DFT results

| Formula | Space group | System | Theory | Remark | Substitution energy E_sub [eV] |
|---|---|---|---|---|---|
| TaWSSe3 | P3m1 | Bi substituting for W (next to 6 Se), 1 in 6 | MS-B86bl | doubtful: it includes the strain energy of another functional's geometry | 4.04 |
| HfSc2P2 | #127 | chlorine-on-phosphorus substitution (Cl_P), 1 out of 16 | DFT-r2SCAN | - | 1.19 |
| Al4NiPt2Ru | #139 | gold-on-nickel substitution (Au_Ni), 1 out of 4 | DFT (LDA) | doubtful: it includes the strain energy of another functional's geometry | 0.75 |
| Cu3Pt | #221 | molybdenum-on-platinum substitution (Mo_Pt), 1 out of 8 | DFT-r2SCAN | - | 2.54 |
| GaSc2Y2N5 | #166 | lead-on-scandium substitution (Pb_Sc), 1 out of 6 | DFT-PBEsol | - | 6.62 |
| Ti4Mn3Rh | Pmmm | Cu substituting for Mn (site 1 of 2), 1 in 12 | r2SCAN+rVV10 | doubtful | 0.58 |
| TiHfCN | P4mm | Zr substituting for Ti (next to 5 C and 1 N), 1 in 12 | OFR2 | doubtful: it includes the strain energy of another functional's geometry | 0.03 |
| ZnPtBa | #194 | lanthanum-on-barium substitution (La_Ba), 1 out of 8 | PET-OMat-S (machine-learned potential) | - | -0.47 |
| LaPt4Zn | Cmmm | Cu substituting for Zn, 1 in 6 | PET-OMat-S (machine-learned potential) | - | 0.67 |
| Pt7Cu | Fm-3m | Cd substituting for Cu, 1 in 4 | r2SCAN+SOC | - | -0.53 |
| LiMoS2 | P-1 | Cl substituting for S (site 3 of 4), 1 in 24 | DFT-r2SCAN | - | 0.97 |
| Al5Au5Sr2 | #47 | mercury-on-aluminum substitution (Hg_Al) (next to 3 Al and 5 Au), 1 out of 10 | DFT-HSE06 | - | 0.57 |
| SrCa2ZnN | Pmmm | Ba substituting for Sr, 1 in 6 | SOGGA | doubtful: it includes the strain energy of another functional's geometry | 0.31 |
| Pd20Te7 | R-3 | Ag substituting for Pd (site 3 of 4), 1 in 20 | DFT-PBEsol | - | 0.38 |
| Rh3Pu | #221 | tin-on-rhodium substitution (Sn_Rh), 1 out of 24 | DFT (LDA) | doubtful: the cells may be in different spin or electronic states, so their differences needn't come from the stated change | -7.12 |
| Pd3Se4 | #2 | tellurium-on-selenium substitution (Te_Se) (5-fold site), 1 out of 20 | DFT-PBEsol | - | 0.05 |
| Ir2GdSi2 | #139 | arsenic-on-silicon substitution (As_Si), 1 out of 10 | PET-OMat-S (machine-learned potential) | not the ground state | 1.04 |
| 1T-tantalum disulfide | #164 | gallium-on-tantalum substitution (Ga_Ta), 1 out of 9 | PET-OMat-S (machine-learned potential) | doubtful: it includes the strain energy of another functional's geometry | 2.05 |
| cubic magnesium nitride | - | palladium-on-magnesium substitution (Pd_Mg), 1 out of 24 | DFT-PBEsol | - | 3.72 |
| NaTl2AlF6 | Fm-3m | Hg substituting for Tl, 1 in 8 | DFT-PBEsol | - | 2.45 |
| Ti3La4O12 | #148 | molybdenum-on-titanium substitution (Mo_Ti) (site 2 of 2), 1 out of 6 | DFT-HSE06 | doubtful: it includes the strain energy of another functional's geometry | 4.70 |
| In2NP | #156 | carbon-on-nitrogen substitution (C_N) (site 1 of 3), 1 out of 9 | DFT (LDA) | doubtful: it includes the strain energy of another functional's geometry | 2.83 |
| ZnTe | Pmmn | Ga substituting for Zn (site 1 of 2), 1 in 12 | DFT-r2SCAN | doubtful: it includes the strain energy of another functional's geometry | 1.14 |
| Ga6P2As3Sb | #25 | cadmium-on-gallium substitution (Cd_Ga) (site 1 of 4), 1 out of 12 | DFT-r2SCAN | doubtful | 1.09 |